{"formula": "orthorhombic antipolar Hf0.5Zr0.5O2 (space group No. 61, Pbca) containing gadolinium on 6.25% of its cation sites and charge-balancing oxygen vacancies on 1.56% of its O sites", "case": "clamped to the polar phase's (111) plane at -2% biaxial strain, in its own lowest orientation, one quasi-random Hf15Zr15Gd2O63 cell", "xc": "r2SCAN+rVV10", "mean qB(Gd) [e]": 2.18, "mean qB(Hf) [e]": 2.72, "mean qB(Zr) [e]": 2.68, "mean qB(O) [e]": -1.36}